crystal	case	method	remark	indium-115 quadrupolar coupling C_Q [MHz]
InGaZnO4 (amorphous, quench rate = 270 K/ps)	In atom (bonded to 6 O at 2.10 to 2.56 Å), defect-free, quenched sample 1	HSE06 on r2SCAN geometries	such values missed their lab check, which had only other elements; a learned potential made the glass	180